Simulation summary

RbCoIrS3 (space group P21/m)
functional: r2SCAN meta-GGA
calculated electronic band gap: 0.7 eV

Cu5Ge (space group #155)
functional: r2SCAN meta-GGA
calculated electronic band gap: 0.0 eV

VFe2Ir (space group #123)
functional: HSE06 hybrid DFT
calculated electronic band gap: 0.0 eV

VRuAs (space group #189)
functional: HSE06 hybrid DFT
calculated electronic band gap: 0.0 eV

Cs2MoBr4Cl2 (space group C2/m)
functional: HSE06 hybrid DFT
calculated electronic band gap: 1.3 eV

K3Np(PO4)2 (space group #11)
functional: HSE06 hybrid DFT
calculated electronic band gap: 3.9 eV

CsNpGeI6 (space group #5)
functional: HSE06 hybrid DFT
calculated electronic band gap: 3.2 eV

CsBaLaCl6 (space group P-31c)
functional: r2SCAN+rVV10
calculated electronic band gap: 5.3 eV